First-principles data

C4 N1 Nb5 (space group R-3m, rhombohedral), Va_C⁰ (site 2 of 2), 40-site supercell, all Δμ = 0 relative to the elemental phases; GAM (remark: doubtful: it includes the strain energy of another functional's geometry); defect formation energy: -1.05 eV
SrSiO3 (strontium metasilicate) (space group Pna2_1, orthorhombic), Sb_Si, substitution level 1/8; MACE-MPA-0 (machine-learned potential); substitution energy: 6.05 eV
Ge5 Si8 Sn1 (space group Imm2, orthorhombic), As_Ge (site 3 of 5), substitution level 1/10; DFT-HSE06; calculated energy gap between occupied and unoccupied states: 0.000 eV
F6 In1 La1 (space group Fm-3m, cubic), O_F, substitution level 1/24; DD-r2SCANH (remark: doubtful: the run may have ended in a false, metastable or unconverged electronic or spin state); calculated largest gap near E_F: 5.617 eV; calculated energy gap between occupied and unoccupied states: 0.000 eV
Ag1 Pt1 Y1(010) (space group Cmcm, orthorhombic), film 19.0 angstroms in thickness; DFT-HSE06 (remark: doubtful: it includes the strain energy of another functional's geometry); surface energy γ: 1.53 J/m2
Ir1 Ti1 V2 (space group F-43m, cubic); r2SCAN+rVV10; electronic DOS in a window of about ±0.4 eV centered on the Fermi energy: 0.811 states/eV per atom
SnGeSi4 (space group I-4m2), (100) surface, 6.0 Å film, hydrogen-capped; PET-OMat-S (machine-learned potential); surface energy γ relative to the bulk crystal and gas-phase H2: 0.121 J/m2
Co1 Ni2 Sn4(110) (space group C2/m, monoclinic), film 11.3 angstroms in thickness; r2SCAN+rVV10 (remark: doubtful: it includes the strain energy of another functional's geometry); surface energy γ: 1.48 J/m2